PBEsol+SOC run on MnCdS₂ (No. 115) (remark: not the ground state) finished: net magnetization = 1.25 μB/atom
HSE run on MgV₂O₄ (No. 160) (remark: not the ground state) finished: net magnetization = 0.57 μB/atom
LDA run on LiFeO₂ (No. 141), ↑↑↓↓ spin order finished: net magnetization = 0.00 μB/atom
HSEsol run on CoCuBi (No. 216) finished: net magnetization = 0.67 μB/atom
HSE run on Ti₅Cu₆Al (No. 71) finished: net magnetization = 0.44 μB/atom
AM05 run on CuNiO2 (C2/c) finished: net magnetization = 0.22 μB/atom
GGA-PBEsol run on Fe₃Al (No. 139), -2% isotropic strain within the (001) plane finished: net magnetization = 1.48 μB/atom; vs measured: unstrained Fe3Al (Fm-3m): saturation moment per atom = 1.3 μB
GGA-PBEsol run on Gd₃Pt₂AuIn₃ (No. 189), lattice fixed to that of La₃Pt₂AuIn₃ finished: net magnetization = 2.38 μB/atom
GGA-PBEsol run on CsFeI₂Br (No. 12), ferromagnetic alignment finished: net magnetization = 0.80 μB/atom
HSE run on HfTi₂Cr₂N₅ (No. 160), +2.4% isotropic strain within the (0001) plane finished: net magnetization = 0.54 μB/atom
LDA run on Co5Al4Si (P4/mmm) finished: net magnetization = 0.00 μB/atom
WC run on Hf₂FeCo₆ (No. 12), +3% isotropic strain within the (010) plane finished: net magnetization = 0.93 μB/atom
SCAN run on gamma′-Co₄N, uniaxial strain ∥ [001]: +2%, transverse dimensions constant finished: net magnetization = 1.33 μB/atom
r²SCAN run on PbMn2F6 (P-31m), spins alternating (11-20) planes finished: net magnetization = 0.00 μB/atom
LDA run on CoRuAl (No. 107) finished: net magnetization = 0.63 μB/atom
LDA run on MgAu₂CoC (No. 123), lattice fixed to that of MgRh₂CoC finished: net magnetization = 0.00 μB/atom
r²SCAN run on TiMnFe₂Ir₂Al₂ (No. 115), P4̄m2 chemical order, 67% hetero-pairs (remark: doubtful: the cells may be in different spin or electronic states, so their differences needn't come from the stated change) finished: net magnetization = 0.90 μB/atom
GGA-PBEsol run on ScTiFe₂C (No. 123), lattice fixed to that of ScMnFe₂C (remark: doubtful) finished: net magnetization = 0.00 μB/atom
PBEsol+D3(BJ) run on CuSiO3 (Pmma), -2.4% biaxial strain in the (001) plane, other dimensions held (remark: not the ground state) finished: net magnetization = 0.20 μB/atom
vdW-DF2 run on Fe5CoRh2 (P4/mmm) finished: net magnetization = 2.16 μB/atom
GGA-PBEsol run on MnNi₇ (No. 187) finished: net magnetization = 0.94 μB/atom
PBEsol+SOC run on RaMoF₆ (No. 166) finished: net magnetization = 0.25 μB/atom
AM05 run on PbNi₂F₆ (No. 162) finished: net magnetization = 0.44 μB/atom
r²SCAN run on Ba₂VO₄ (No. 139) finished: net magnetization = 0.14 μB/atom